First-principles data

formula & symmetry & method & result \\
\hline
Ga4Se7Sr & Pmn2_1 & phonons at Γ and the response to a field (r2SCAN+rVV10) & static permittivity, as AMSET was given it 12.7; polar phonon's effective energy 17 meV \\
π-gadolinium borate (31-1) surface & C2/c & DFT-r2SCAN & surface energy 0.88 J/m² \\